sodium yttrium protactinium selenide (Na3Y3PaSe8) (#166) by r²SCAN+rVV10 -> zz component of the Na electric-field-gradient tensor in its principal axis system -0.082 ×10²¹ V/m², EFG asymmetry parameter η at the Na site 0.22, absolute value of the nuclear quadrupole coupling constant of sodium 0.207 MHz, maximum sodium nuclear quadrupole resonance (NQR) frequency 0.104 MHz, zz component of the Y electric-field-gradient tensor in its principal axis system 1.05 ×10²¹ V/m², EFG asymmetry parameter η at the Y site 0.51
NaCaBrCl2 (#11) by r²SCAN+rVV10 -> zz component of the Na electric-field-gradient tensor in its principal axis system 1.06 ×10²¹ V/m², EFG asymmetry parameter η at the Na site 0.20, absolute value of the nuclear quadrupole coupling constant of sodium 2.66 MHz, maximum sodium nuclear quadrupole resonance (NQR) frequency 1.34 MHz, zz component of the Ca electric-field-gradient tensor in its principal axis system -0.80 ×10²¹ V/m², EFG asymmetry parameter η at the Ca site 0.49
vanadium oxytrifluoride (#14) by r²SCAN+rVV10 -> zz component of the V electric-field-gradient tensor in its principal axis system 5.80 ×10²¹ V/m², EFG asymmetry parameter η at the V site 0.50, absolute value of the nuclear quadrupole coupling constant of vanadium 7.29 MHz, maximum vanadium nuclear quadrupole resonance (NQR) frequency 1.52 MHz, zz component of the O electric-field-gradient tensor in its principal axis system -1.80 ×10²¹ V/m², EFG asymmetry parameter η at the O site 0.70
yttrium scandium oxide (Y3ScO6) (#36) by r2SCAN -> zz component of the Sc electric-field-gradient tensor in its principal axis system -6.24 ×10²¹ V/m², EFG asymmetry parameter η at the Sc site 0.90, absolute value of the nuclear quadrupole coupling constant of scandium 33.2 MHz, maximum scandium nuclear quadrupole resonance (NQR) frequency 6.49 MHz